Simulation summary

We ran HSE06 ΔSCF on r2SCAN+rVV10 geometries on an O atom (in CO2; bonded to C) of reacted CO2 (turned into C2H3O2 (with CH3 from the slab, on Si)) on (101)-oriented α-cristobalite SiO2 with 4.9 × 10¹⁴ surface Si-CH3 groups/cm² (adsorbed at an areal density of 0.61/nm²) (remark: its lab check passed, but had no case like this; other products may be lower) and found that its E_B(O 1s) (adsorbate-free surface E_vac = 0, calibrated to one experimental line) is 537.01 eV and its O 1s core-level shift with respect to the substrate line is 0.26 eV.
When a surface O atom (bonded to Al, and to Si of the adsorbate; 2.1 Å above the adsorbate-free surface's top heavy atom) beside reacted SiI4 (split into I3Si (on Al and O) and I (on Al)) on clean (0001)-oriented α-Al2O3 surface (adsorbed at an areal density of 0.73/nm²) is calculated with PBEsol ΔSCF on r2SCAN+rVV10 geometries (remark: its lab check passed, but had no case like this; other products may be lower), the E_B(O 1s) (adsorbate-free surface E_vac = 0, calibrated to one experimental line) is 536.48 eV and the O 1s core-level shift with respect to the substrate line is 1.02 eV.